Computed values

At the PBE0-D3(BJ)//ωB97X-D3(BJ) level, the gas-phase reaction Zr(N(CH3)2)4 + Si(NH2)4 → Zr(NHSi(NH2)3)(N(CH3)2)3 + HN(CH3)2 (second reactant: a molecular model of an amino group; surface modeled: silicon nitride) (remark: not checked against measurements; another of the model's groups binds in the highest saddle, which may lie too low) shows an enthalpic barrier at 298 K from infinitely separated reactants along the singlet reaction path of -25.2 kJ/mol.
According to HSE06 on r2SCAN+rVV10 geometries, a free-standing (001) slab of polar orthorhombic (Pca21) ZrO2 with 8 cation layers (polar along c, 2 O removed from each face per 27 Å² cell and 2 F added per O removed, polarity labels refer to the as-cut slab) (remark: not checked against measurements) has an E_rel of the parent crystal (reference: bulk monoclinic P21/c) of 62.7 meV per cation.